DFT results

gas-phase dissociative ionization e⁻ + CH2NHMe → CH3NHCH⁺ + H + 2 e⁻, parent molecule: methylaminomethyl radical by B2GP-PLYP-D3(BJ)//ωB97X-D3(BJ) (remark: not checked against measurements) -> thermochemical threshold at 0 K 10.73 eV